Within r2SCAN+rVV10, an F atom (bonded to 3 Zr of the surface) of reacted F2 (split into 2 × F (on Zr)) on ZrO2(-111) (monoclinic, clean surface) (surface concentration Γ = 0.75 nm⁻²) (remark: other products may be lower) is found to have a shortest bond length F-Zr (to the surface) of 2.15 Å, a longest bond length F-Zr (to the surface) of 2.45 Å and a height above the adsorbate-free surface's top heavy atom of -0.4 Å.